Calculated properties

[rev-vdW-DF2] Au2AgNa3C6 [C2/m, no. 12] (remark: doubtful: it includes the strain energy of another functional's geometry): enthalpy of mixing ΔH_mix from the P4/mmm end members NaAgC2 and NaAuC2 = -2.348 meV atom⁻¹